low-density a-InGaZnO4 (ρ = 5.53 g/cm³), O atom (neighbours Ga at 1.82 Å (which has 4 O), In at 2.07 Å (4 O), In at 2.20 Å (5 O); 2.48 Å from the defect) at interstitial H (charge -1; as H on metal; nearest metals In at 2.0 Å, In at 2.0 Å, Zn at 2.4 Å, Zn at 2.9 Å and In at 3.1 Å); r²SCAN ΔSCF (remark: not checked against measurements; a learned potential made the glass; usually not the lowest form at this charge; without the cell's charged background, about 0.2 eV higher per unit of positive charge); oxygen 1s core-level binding energy minus its mean value in the film without defects: -0.40 eV